Simulation summary

compound & symmetry & system & theory & maximum local spin moment [μ_B] \\
\hline
tetragonal tantalum vanadium oxide (Ta2VO6) & No. 136 & ferromagnetic configuration & DFT-PBEsol & 2.163 \\